Computed values

Ba2Pt4SnGe3 in P-4m2 by r²SCAN => DOS at E_F with SOC 0.47 per eV per atom
Ba₃Pt₂Cu in Pnma by r²SCAN => DOS at E_F with SOC 0.57 per eV per atom
Au₅SnGe in P4/mmm by r²SCAN => DOS at E_F with SOC 0.34 per eV per atom
Pt₂CoGe in Fmmm by r²SCAN => DOS at E_F with SOC 0.23 per eV per atom
SrIn₃Sn in Cmcm by r²SCAN => DOS at E_F with SOC 0.29 per eV per atom
HfMn2Al10 in Cmcm by r²SCAN => DOS at E_F with SOC 0.48 per eV per atom, SOC-corrected cohesive energy 3.94 eV per atom
Y₃Ir in Cmcm by r²SCAN => DOS at E_F with SOC 0.94 per eV per atom, SOC-corrected cohesive energy 5.21 eV per atom
Cu₃HfTe₄ in P4̄3m by r²SCAN+rVV10 => DOS at E_F with SOC 0.65 per eV per atom